First-principles data

formula; space group; system; theory; remark; result
(110)-oriented PtGaGe surface; F-43m; 4.2 Å thick; HSE12s+SOC; -; calculated electronic band gap 0.0 eV
ordered In0.2Ga0.6Al0.2P; Imm2; point defect As_P (site 3 of 5), doped with 20% arsenic; DSH; -; "calculated width of the largest electronic gap close to EF 2.042 eV; calculated E_LUMO − E_HOMO 2.042 eV"
MgLaAg; P-62m; -; BEEF-vdW; -; E_f -0.3 eV per atom
In5GaAs2Sb4; Pm; neutral point defect As_Sb (site 1 of 4), periodic cell with 24 atoms; DFT (LDA); -; DOS near EF (about ±0.4 eV) 0.497 states/eV per atom
(100)-oriented YTi2Al4 surface; I4/mmm; 6.8 Å thick; DFT (r2SCAN); -; γ_surf 1.8 J/m^2
LN-type ZnTiO3; -; point defect Bi_Ti, on 1 of 8 sublattice sites; DFT (r2SCAN); -; ΔE_sub 7.9 eV
BaSrTiSnO6; F-43m; -; DFT-PBEsol; doubtful: the cell and its end members may not have kept one structure; formation energy referenced to the Fm-3m phases of Ba2TiSnO6 and Sr2TiSnO6 5.177 meV atom⁻¹
CoIrGe2; P21; -; SevenNet-0 (machine-learned potential); -; formation energy referenced to the P213 phases of CoGe and IrGe -21.43 meV atom⁻¹
BaPd5Ga2; Immm; point defect Pt_Pd (9-fold site), on 1 of 20 sublattice sites; hybrid DFT (HSE06); -; DOS near EF (about ±0.4 eV) 0.246 states/eV per atom
WNi2; Immm; -; HISS; -; calculated electronic band gap 0.0 eV
Ti6InBi; Amm2; neutral point defect V_Ti (site 3 of 4), relative to the pure elements, supercell of 32 atoms; PET-OMAD-S (machine-learned potential); -; defect formation energy 1.5 eV
LuPt2Si2; P4/nmm; point defect Sc_Lu, on 1 of 8 sublattice sites; r²SCAN+SOC; -; DOS near EF (about ±0.4 eV) 0.417 states/eV per atom
Mg4La2PtCu; Amm2; (010) surface, 4.3 Å film; mBEEF; doubtful: it includes the strain energy of another functional's geometry; γ_surf 0.9 J/m^2
ScMnGe; P4/nmm; -; hybrid DFT (HSE06); doubtful: it includes the strain energy of another functional's geometry; E_f -0.5 eV per atom
Hf4O; R-3; -; DFT (r2SCAN); -; "lattice parameter a 5.564 Å; c 30.55 Å"
(10-10)-oriented In3Se surface; R-3m; 4.5 Å thick; HISS; -; DOS near EF (about ±0.2 eV) 0.216 states/eV per atom
ordered In0.75Ga0.25Te; Cm; -; rev-vdW-DF2; -; volume per atom 35 Å^3/atom
Y4Zn3Sn; R-3m; -; DFT (r2SCAN); -; E_f -0.5 eV per atom
Sn2PtSe6; R-3; sheet, 2 layers; HSEsol; -; calculated electronic band gap 1.9 eV
Ni2VP3; Pmc21; -; r²SCAN-L; -; DOS near EF (about ±0.4 eV) 0.453 states/eV per atom
CrB-type ScSi; Cmcm; Fe substituting for Sc, 1 in 14; r²SCAN+rVV10; doubtful: it includes the strain energy of another functional's geometry; ΔE_sub 2.7 eV
La8AgCu2; C2/m; -; PET-MAD-S 1.6 (machine-learned potential); -; "Hill-averaged shear modulus GH 6.66 GPa; Young's modulus (Voigt–Reuss–Hill average) 18.69 GPa; ν (Hill average) 0.404; polycrystalline longitudinal sound velocity 2.461 km s⁻¹; aggregate shear-wave velocity VS 0.989 km s⁻¹; Debye temperature from elastic constants 107.5 K"
La2Ni3MnSi4; P-4m2; -; DFT (LDA); -; "DOS near EF (about ±0.4 eV) 0.631 states/eV per atom; spin polarization around the Fermi energy -0.63 %; maximum local spin moment 2.290 Bohr magnetons"
(110)-oriented NbW2Mo surface; Fm-3m; 6.7 Å thick; MACE-MPA-0 (machine-learned potential); -; γ_surf 3.0 J/m^2
La2Zn3GaGe4; P-4m2; neutral point defect Zn_La, relative to the pure elements, supercell of 30 atoms; DFT-PBEsol; -; defect formation energy 3.3 eV
TiIr5; Cmmm; -; HISS; -; calculated electronic band gap 0.0 eV
Mn2Rh6B; Fm-3m; -; PET-OMat-S (machine-learned potential); -; volume per atom 13 Å^3/atom
D019 WCo3; -; point defect Ag_W, on 1 of 6 sublattice sites; hybrid DFT (HSE06); doubtful: the cell isn't fully relaxed; "DOS near EF (about ±0.4 eV) 0.420 states/eV per atom; spin polarization around the Fermi energy 5.44 %; net spin magnetisation per cell 35.41 Bohr magnetons; maximum local spin moment 2.111 Bohr magnetons"
breyite (CaSiO3); P-1; -; DFT (r2SCAN); -; "calculated width of the largest electronic gap close to EF 5.548 eV; calculated E_LUMO − E_HOMO 5.548 eV"
Mn2NiO8; -; point defect Tc_Mn in a sheet, on 1 of 6 sublattice sites; GAM; doubtful; ionization potential 7.9 eV
ZrCo3B2; R-3m; point defect Y_Zr (site 1 of 2), on 1 of 6 sublattice sites; DFT (r2SCAN); -; DOS near EF (about ±0.4 eV) 0.537 states/eV per atom
(100)-oriented KLi2Sb surface; Pmmn; 14.2 Å thick; WC; doubtful: it includes the strain energy of another functional's geometry; γ_surf 0.5 J/m^2